According to transition-state theory on rev-vdW-DF2//r2SCAN+rVV10, the reaction [C4H7O]* + HfCl4 → Cl* + [C4H7O]HfCl3* at a full inhibitor layer of butanal (bound by butanal → C4H7O* + ½ H2; 5.6 per nm²), less one molecule per cell, on bare TiN(100) (1.78 nm² cell, gas at 10 Pa) (remark: not checked against measurements; from a constrained structure, not a true saddle; the rate leaves out the wait in a deeper state, so may be far too fast; the top may be a constrained point on the way into the layer; the top of the way in, as none of the reaction's own was located; with estimated vibrations) has an Arrhenius activation energy at 250 °C, relative to the adsorbed state of 0.23 eV and a log10 of the reactive sticking coefficient at 250 °C of -5.2.
According to transition-state theory on r2SCAN+rVV10, the reaction O-[C3H9Si]* + SiH(NMe2)3 → O-SiH(NMe2)2* + [C3H9Si]NMe2 (SiH(NMe2)3 = tris(dimethylamino)silane) at a full inhibitor layer of (dimethylamino)trimethylsilane (bound by SiMe3(NMe2) + H* → SiC3H9* + C2H7N; 0.7 per nm²) on methyl-terminated amorphous SiO₂ with residual OH (2.8 Si-CH₃ and 1.4 OH per nm²), a model of SiOCH (1.45 nm² cell, gas at 10 Pa) (remark: not checked against measurements; from a constrained structure, not a true saddle; one patch of a glass that a learned potential made; the slab may have a lower form; with estimated vibrations) has an Arrhenius activation energy at 250 °C, relative to the adsorbed state of 1.87 eV, a lg(A/s⁻¹) for the forward reaction of the adsorbed reactant, T = 250 °C of 11.1, a log10 of the rate constant from the adsorbed state in s⁻¹ at 250 °C of -6.9, a log10 kr (reverse reaction, kr in s⁻¹) at 250 °C of -1.9 and a log10 of the reactive sticking coefficient at 250 °C of -19.2.
At the transition-state theory on optB88-vdW//r2SCAN+rVV10 level, the reaction O-H* + HfCl4 → O-HfCl3* + HCl at a full inhibitor layer of trichloro(propyl)silane (bound by Si(nPr)Cl3 + H* → SiC3H7Cl2* + HCl; 2.5 per nm²), less one molecule per cell, on amorphous HfO2 with 6.7 OH per nm² (1.19 nm² cell, gas at 10 Pa) (remark: not checked against measurements; one patch of a glass that a learned potential made; with estimated vibrations) shows an Arrhenius activation energy at 250 °C, relative to the adsorbed state of 0.87 eV, a log10 of the rate constant from the adsorbed state in s⁻¹ at 250 °C of 4.7, a log10 kr (reverse reaction, kr in s⁻¹) at 250 °C of 8.2, a kB T² d ln k_des/dT for the gaseous product at 250 °C of 0.24 eV, a log10 k_des (k_des in s⁻¹) for the gaseous product at 250 °C of 11.9 and a log10 of the reactive sticking coefficient at 250 °C of 0.0.
According to transition-state theory on optB88-vdW//r2SCAN+rVV10, the reaction [C4H9S]* + TaCl5 → Cl* + [C4H9S]TaCl4 at a full inhibitor layer of butanethiol (bound by BuSH → C4H9S* + ½ H2; 5.7 per nm²) on bare Ru(0001) (1.57 nm² cell, gas at 10 Pa) (remark: not checked against measurements; from a constrained structure, not a true saddle; the top may be a constrained point on the way into the layer; with estimated vibrations) has an Arrhenius activation energy at 400 °C, relative to the adsorbed state of 2.31 eV, a log10 of the rate constant from the adsorbed state in s⁻¹ at 400 °C of -5.4 and a log10 of the reactive sticking coefficient at 400 °C of -17.2.
According to transition-state theory on optB88-vdW//r2SCAN+rVV10, the reaction Ru(tmm)(CO)3 → Ru(tmm)(CO)2* + CO* (and then CO leaves to the gas; Ru(tmm)(CO)3 = tricarbonyl(trimethylenemethane)ruthenium) on Cl-covered Cu(100) (θ = 0.5 ML, fourfold hollow, c(2×2)) (1.01 nm² cell, gas at 10 Pa) (remark: r2SCAN+rVV10 missed its lab check on sticking probabilities; a higher saddle may lie on the way) has an Arrhenius activation energy at 250 °C, relative to the adsorbed state of 1.78 eV, a log10 of the rate constant from the adsorbed state in s⁻¹ at 250 °C of -4.0, a log10 kr (reverse reaction, kr in s⁻¹) at 250 °C of 6.1 and a log10 of the reactive sticking coefficient at 250 °C of -16.6.
At the transition-state theory on optB88-vdW//r2SCAN+rVV10 level, the reaction LaCp3 → C15H14La* + H* (by C-H scission; LaCp3 = tris(cyclopentadienyl)lanthanum) at a full inhibitor layer of butanethiol (bound by BuSH → C4H9S* + ½ H2; 6.1 per nm²), less one molecule per cell, on W(110) (clean surface) (1.48 nm² cell, gas at 10 Pa) (remark: not checked against measurements; from a constrained structure, not a true saddle; the inhibitors move aside, over an unknown barrier; the reference layer relaxed to a lower form; the top may be a constrained point on the way into the layer; with estimated vibrations) shows an Arrhenius activation energy at 250 °C, relative to the adsorbed state of 4.08 eV, a log10 of the rate constant from the adsorbed state in s⁻¹ at 250 °C of -28.3 and a log10 of the reactive sticking coefficient at 250 °C of -37.1.